Computed values

cubic Au$_2$YMg (Fm-3m) | LDA | V/N: 19 Å^3/atom
tetragonal Al$_5$Pt$_4$Rh (P4/mmm), on the lattice of RhNi4Al5 | vdW-DF3-opt2 | calculated E$_{gap}$: 0.0 eV
trigonal Al$_2$InP$_2$Sb (P3m1) | PBEsol (remark: without LO-TO splitting) | top zone-centre optical mode: 403 cm⁻¹
tetragonal titanium(IV) sulfide (P4$_2$/mnm) | SCAN+rVV10 | density of states within about 0.2 eV of the Fermi energy: 0.076 states/eV per atom
tetragonal CoMo (P4/mmm) | LDA (VWN) | density of states within about 0.2 eV of the Fermi energy: 0.651 states/eV per atom | mean magnitude of the group velocity on the Fermi surface: 5.253 10⁵ m/s
tetragonal NbSiSe (P4/nmm) | HSE06+D3(BJ) | density of states within about 0.4 eV of the Fermi energy: 0.361 states/eV per atom
ilmenite CdSnO3 (R-3), -1.2% biaxial strain in the (10-10) plane | r2SCAN | calculated minimum direct band gap: 1.920 eV; vs measured: unstrained CdSnO3 (ilmenite, R-3): band gap = 3.07 eV
tetragonal Ag$_2$Au$_4$Y (I4/mmm) | PBEsol | bulk elastic modulus: 129 GPa
tetragonal AgNiCaSi$_2$ (I-4m2), on the lattice of CaNiCuSi2 | HSE06 | lowest optical phonon frequency at Γ (imaginary shown as negative): 125.8 cm⁻¹
orthorhombic gallium trihydride (Immm) | HSE06+D3(BJ) (remark: doubtful: it includes the strain energy of another functional's geometry) | heat of formation: 0.3 eV atom⁻¹
tetragonal Al$_6$RuIrTi (P4mm) | PBEsol | elastic tensor component C$_{33}$: 248.6 GPa | elastic tensor component C$_{44}$: 56.97 GPa | Voigt-Reuss-Hill Poisson ratio ν$_{VRH}$: 0.301 | longitudinal sound speed in the polycrystalline material: 6.027 km/s | isotropic aggregate V$_S$: 3.215 km/s | Debye temperature from elastic constants: 411.4 K
stannite-type InZn$_2$CuS$_4$, +2.4% uniaxial strain along [110] | PBEsol | strain energy E$_s$: 2.910 meV atom⁻¹ | uniaxial stress (+ tensile, − compressive): 1.952 GPa